Calculated properties

| Crystal | Case | Theory | Remark | Activation barrier (from the adsorbed state) [eV] | Transition-state energy (relative to the separated reactants) [eV] |
|---|---|---|---|---|---|
| methylated amorphous SiO2 (a model of SiOCH), with 2.8 Si-CH3 and 1.4 OH per nm², carrying the product of O-H* + Ru(EtCp)2 → O-Ru(EtCp)* + EtCpH | reaction Ru(EtCp)* + H2 → RuH* + EtCpH, in-plane cell area 1.45 nm² | optB88-vdW//r2SCAN+rVV10 | not checked against measurements; a lower path may exist; a spin crossing wasn't calculated; one patch of a glass that a learned potential made; the precursor's own reaction is doubtful; the slab may have a lower form | 1.77 | 1.35 |